Computed values

[DFT-PBEsol] Mg2AlIn [P2/m, no. 10], Zn_{Al} center, 1 in 8: electronic density of states near the Fermi level (within about 0.4 eV) = 0.394 states/eV per atom
[r²SCAN+rVV10] Cu6GaSn [P-6m2, no. 187], Zn_{Ga} center, 1 in 6: electronic density of states near the Fermi level (within about 0.4 eV) = 0.270 states/eV per atom
[DFT-PBE] rock salt tin monophosphide [Fm-3m, no. 225], neutral P_{Sn} center, 32-atom cell: electronic density of states near the Fermi level (within about 0.4 eV) = 0.343 states/eV per atom
[DFT-r2SCAN] KCu4S3 [P4/mmm, no. 123], Se_{S} center (4-fold site), 1 in 12: electronic density of states near the Fermi level (within about 0.4 eV) = 0.512 states/eV per atom
[vdW-DF] gamma-molybdenum monocarbide: electronic density of states near the Fermi level (within about 0.4 eV) = 0.224 states/eV per atom
[DFT-r2SCAN] IrRhO4 [Cmmm, no. 65]: electronic density of states near the Fermi level (within about 0.4 eV) = 0.499 states/eV per atom
[DFT-r2SCAN] TaNbC2 [R-3m, no. 166], N_{C} center, 1 in 14: electronic density of states near the Fermi level (within about 0.4 eV) = 0.317 states/eV per atom
[DFT (LDA)] BFN [P4/mmm, no. 123], F_{O} center (next to 2 Fe), 16.7% F (remark: not the ground state): electronic density of states near the Fermi level (within about 0.4 eV) = 0.308 states/eV per atom, spin polarisation of the electronic states near the Fermi level = -57.16 %, cell spin magnetic moment = 3.822 Bohr magnetons, maximum local spin moment = 3.189 Bohr magnetons
[r²SCAN+D3(BJ)-ATM] Hf5NbCN5 [P3m1, no. 156], Zr_{Hf} center (site 4 of 5), 1 in 15: electronic density of states near the Fermi level (within about 0.4 eV) = 0.288 states/eV per atom
[DFT-PBE] hcp hafnium metal, neutral B_{i} center, 36-atom cell: electronic density of states near the Fermi level (within about 0.4 eV) = 0.873 states/eV per atom
[optB88-vdW] NbW3S7Se [Pm, no. 6]: electronic density of states near the Fermi level (within about 0.4 eV) = 0.237 states/eV per atom
[DFT-PBEsol] GaBSb2 [R3m, no. 160], Si_{Sb} center (next to 3 B and 1 Ga), 1 in 14: electronic density of states near the Fermi level (within about 0.4 eV) = 0.112 states/eV per atom
[PBE+SOC] YCBr, N_{C} center in a sheet, 25% N: electronic density of states near the Fermi level (within about 0.4 eV) = 0.197 states/eV per atom
[DFT-PBE] calcium disilicide [Fddd, no. 70] (remark: doubtful): electronic density of states near the Fermi level (within about 0.4 eV) = 0.270 states/eV per atom
[DFT-r2SCAN] NbMo2TiN4 [P2/m], W substituting for Mo (site 2 of 2), 25% W: electronic density of states near the Fermi level (within about 0.4 eV) = 0.328 states/eV per atom
[rev-vdW-DF2] TaWS3Se [P3m1], Te substituting for Se (next to 3 W), 1 in 6: electronic density of states near the Fermi level (within about 0.4 eV) = 0.352 states/eV per atom